When the (110) surface of tetragonal NbP (space group No. 109) (t_film = 4.7 Å) is calculated with PW91, the E_vac − E_F is 4.65 eV.

When the (101) surface of tetragonal CoNiSi₄ (space group No. 123) (t_film = 9.3 Å) is calculated with LDA, the E_vac − E_F is 5.16 eV.

We ran LDA on the (010) surface of Fe3Co (space group Cmmm) (5.9 Å film) and found that its E_vac − E_F is 4.40 eV.

When a sheet of monoclinic TaWS₄ (space group No. 8) (N = 2 layers) is calculated with optB88-vdW, the E_vac − E_F is 6.10 eV.

When the (101̄0) surface of trigonal Mg₂CdO₃ (space group No. 164) (t_film = 5.3 Å) is calculated with LDA, the E_vac − E_F is 2.99 eV.

We ran PBE on the (100) surface of tetragonal MnFeNi₂ (space group No. 119) (t_film = 7.1 Å) and found that its E_vac − E_F is 4.31 eV.

When a sheet of Ti2Te2P is calculated with LDA, the E_vac − E_F is 5.21 eV.

We ran RPBE on the (112̄0) surface of rhombohedral NaMoO₂ (space group No. 166) (t_film = 4.2 Å) and found that its E_vac − E_F is 1.86 eV.

When the (101̄0) surface of hexagonal MoP (space group No. 194) (t_film = 11.0 Å) is calculated with LDA, the E_vac − E_F is 4.99 eV.

We ran PBEsol on neutral Te on the Bi site in a sheet of BiSbTe₃ (simulation box of 20 atoms) (remark: doubtful) and found that its E_vac − E_F is 4.62 eV.

When a (0001) film of Pb (roughly 15 Å in thickness, outermost Pb sites occupied by Sb) is calculated with LDA, the E_vac − E_F is 4.75 eV.

We ran PBE on the (110) surface of orthorhombic PtPdCo₂ (space group No. 47) (t_film = 4.4 Å) and found that its E_vac − E_F is 5.11 eV.